Simulation summary

## diamond cubic Si (Fd-3m), N_Si-S_Si pair, charge 0, spin 1/2, about C3v symmetry, nucleus: Si with 4 Si at 2.36 to 2.37 Å, 5.92 Å from the atom with the most spin, mean of 6 alike
DD-PBE0 on HSE06 geometries results
remark: the cell is far too small for this state; sensitive to the k-mesh
local spin population from Voronoi analysis: 0.008 electrons

## 4H-SiC (P63mc), Mg on Si's site next to vanadium (V, which isn't a vacancy) on Si's site, 4H polytype, charge 0, spin 1/2, on the hexagonal site of Si and the quasi-cubic site of Si, about C1 symmetry, nucleus: Si with 4 C at 1.85 to 1.89 Å, 1.85 Å from the atom with the most spin, the higher in isotropic coupling's size of 2 such
DD-PBE0 on HSE06 geometries results
local spin population from Voronoi analysis: 0.007 electrons

## m-HfO2, In_Hf-H_i pair, charge -1, spin 1/2, about C1 symmetry, nucleus: Hf with 7 O at 2.07 to 2.25 Å, 3.2 Å from the atom with the most spin
DD-PBE0 on HSE06 geometries results
remark: this charge is never the stable one
local spin population from Voronoi analysis: 0.159 electrons

## monoclinic ZrO2 (P21/c), Cl on O's site next to F on O's site, charge -1, spin 1/2, on the O site with 3 Zr at a mean 2.09 Å and the O site with 3 Zr at a mean 2.09 Å, about C1 symmetry, nucleus: Zr with 7 O at 2.06 to 2.26 Å, 3.19 Å from the atom with the most spin
PBEsol on HSE06 geometries results
remark: this charge is never the stable one
local spin population from Voronoi analysis: 0.121 electrons